First-principles data

HSE06 predicts that beta-sodium metaaluminate has a calculated direct gap E$_{g}$^dir of 5.74 eV.
r2SCAN+rVV10 gives Ag2HgSnTe4 (space group I-4, No. 82) a volume of 33 A^3/atom.